Calculated properties

TiMo2CN2 (P3m1)
functional: GGA-PBEsol
net spin moment: 0.0 μB/atom

Sr2Ca4TeSe5 (C2), +2.25% shear strain between [100] and [010]
functional: SevenNet-l3i5+D3(BJ) (machine-learned potential)
E(ε) − E(0): 1.094 meV/atom
shear stress component: 0.558 GPa

Pb3SiGe4 (Amm2)
functional: r²SCAN
atomic volume: 29 A^3/atom

CaPb2TeO6 (C2/m)
functional: MS-PBEl
average electron effective mass: 0.42 m0

TaTiSi (Fmmm)
functional: HSE
heat of formation: -0.7 eV per atom

BaCo2C2 (I4/mmm)
functional: HSE
electronic DOS in a window of about ±0.2 eV centered on the Fermi energy: 0.148 states/eV per atom
shear modulus (VRH average): 87.97 GPa
Young's modulus (Voigt–Reuss–Hill average): 218.8 GPa
elastic constant C11: 324.4 GPa
elastic constant C12: 107.7 GPa
elastic constant C13: 57.52 GPa

Mn2CoZn (P4mm), +1.5% (100) biaxial strain
functional: mBEEF
electronic DOS in a window of about ±0.2 eV centered on the Fermi energy: 0.750 states/eV per atom
mean Fermi velocity ⟨v_F⟩: 2.750 10⁵ m/s
spin polarization around the Fermi energy: -51.69 %
maximum local spin moment: 3.991 μB

Ta3Mg (P4/mmm)
functional: GGA-PBEsol
elastic constant C13: 94.26 GPa
elastic constant C33: 132.1 GPa
elastic constant C44: 81.51 GPa
Poisson's ratio from the Hill-averaged bulk and shear moduli: 0.275
longitudinal acoustic velocity (polycrystalline average): 4.081 km s⁻¹
transverse wave speed c_T in a polycrystalline solid: 2.274 km s⁻¹

β-cristobalite SiO2 (I-42d)
functional: GGA-PBEsol
ρ: 2.169 g/cm3
mean nearest-neighbor separation: 1.621 Å
lattice parameter along the a axis: 5.002 Å
c-axis length: 7.353 Å
shortest interatomic distance involving Si: 1.621 Å
experiment: a = 5.07, c = 7.17 Å (β-cristobalite); SiO2 (hexagonal quartz-like): density = 2.65 g/cm³

Ag2Ga2S3Te (C2), -3% (001) biaxial strain
functional: HSE
calculated min. direct gap: 2.057 eV
E(ε) − E(0): 10.00 meV/atom
average in-plane stress (tensile positive): -2.240 GPa

Zr3S5Te (P3m1)
functional: rev-vdW-DF2
remark: doubtful: it includes the strain energy of another functional's geometry
heat of formation: -1.6 eV per atom

dititanium nitride (P-3m1), under +3.6% shear between [11-20] and [1-100]
functional: LDA
remark: without LO-TO splitting
highest-frequency Γ mode without LO–TO splitting: 642 1/cm

CdBe3Se3Te (R3m)
functional: SevenNet-l3i5 (machine-learned potential)
heat of formation: -0.6 eV per atom

Y2FeNi (P4/mmm)
functional: GGA-PBEsol
electronic DOS in a window of about ±0.4 eV centered on the Fermi energy: 1.035 states/eV per atom
spin polarization around the Fermi energy: -42.76 %
frequency of the highest optical mode at Γ in the computed cell: 190.1 1/cm
maximum local spin moment: 1.694 μB

Ni2TiAl (Fm-3m)
functional: RPA@PBEsol
remark: doubtful: it includes the strain energy of another functional's geometry
heat of formation: -0.6 eV per atom

AgAl5 (C2/m)
functional: LDA
electronic DOS in a window of about ±0.2 eV centered on the Fermi energy: 0.385 states/eV per atom

CaMgZnWO6 (R3)
functional: GGA-PBEsol
Debye temperature (elastic): 446.0 K

Na2ScInI4Br2 (P-1)
functional: AM05
remark: doubtful
average electron effective mass: 1.02 m0

NaTaAs2 (I-42d)
functional: HSE
calculated min. direct gap: 1.376 eV

Co2Al2Si (P-3m1)
functional: MACE-MPA-0 (machine-learned potential)
elastic constant C44: 104.3 GPa
Poisson's ratio from the Hill-averaged bulk and shear moduli: 0.278
longitudinal acoustic velocity (polycrystalline average): 7.785 km s⁻¹
transverse wave speed c_T in a polycrystalline solid: 4.319 km s⁻¹
Debye temperature (elastic): 609.5 K

AgBGeO4 (I-4)
functional: GGA-PBEsol
lowest zone-center optical phonon frequency (negative if imaginary): 93.20 1/cm
orientationally averaged electronic relative permittivity ε_r,∞: 3.869
κ_l,avg (300 K): 4.109 W m⁻¹ K⁻¹
lattice thermal conductivity in the c direction at room temperature: 3.803 W m⁻¹ K⁻¹
directionally averaged lattice thermal conductivity at room temperature without isotope scattering: 4.137 W m⁻¹ K⁻¹
long-wavelength index of refraction (isotropic average): 1.967

BeZn3Te4 (P-43m), -0.75% (111) biaxial strain
functional: TASK
calculated band gap: 2.9 eV

Hf5BN4 (I4/m), at 3 GPa
functional: HSEsol
atomic volume: 12 A^3/atom

MgCdSSe (P3m1), at 1.5 GPa
functional: TASK
average electron effective mass: 0.25 m0

CdCN2 (R-3m)
functional: PET-OMat-S (machine-learned potential)
lowest zone-center optical phonon frequency (negative if imaginary): 177.5 1/cm

Ga2AlBP4 (P-42m)
functional: HSE
atomic volume: 18 A^3/atom

In5N2PSb2 (Imm2)
functional: MACE-MPA-0 (machine-learned potential)
shear modulus (VRH average): 20.13 GPa
Young's modulus (Voigt–Reuss–Hill average): 54.07 GPa
frequency of the highest optical mode at Γ in the computed cell: 436.8 1/cm
Poisson's ratio from the Hill-averaged bulk and shear moduli: 0.343
calculated Vickers hardness (empirical relation): 3.040 GPa
longitudinal acoustic velocity (polycrystalline average): 3.759 km s⁻¹

NiAl2 (Fm-3m)
functional: PET-OMat-S (machine-learned potential)
atomic volume: 15 A^3/atom

Cs2CaCd2Se4 (C2/m)
functional: GGA-PBEsol
lowest zone-center optical phonon frequency (negative if imaginary): 42.36 1/cm
orientationally averaged electronic relative permittivity ε_r,∞: 5.418
long-wavelength index of refraction (isotropic average): 2.328

HfTe2S (P2_1/m)
functional: HSE06+D3(BJ)
atomic volume: 24 A^3/atom

Cd5ZnS2Te4 (P3m1)
functional: r²SCAN
lowest zone-center optical phonon frequency (negative if imaginary): 19.30 1/cm

AlSb3Nb4O16 (P1)
functional: MACE-MPA-0 (machine-learned potential)
bulk modulus K: 22 GPa